First-principles data

formula & symmetry & system & theory & result \\
\hline
TaMnPd$_{6}$ & P4/mmm & - & PBEsol & unit-cell edge length a 5.503 Å; lattice constant c 3.872 Å; density 12.38 g/cc; mean nearest-neighbour distance 2.735 Å \\
PtAgCuAl & Pmmm & +0.8% biaxial strain in the (001) plane & r2SCAN & unit-cell edge length a 3.582 Å; unit cell dimension b 3.930 Å; lattice constant c 4.119 Å; density 11.27 g/cc; mean nearest-neighbour distance 2.659 Å; distance from silver to the closest atom in its first coordination shell 2.659 Å \\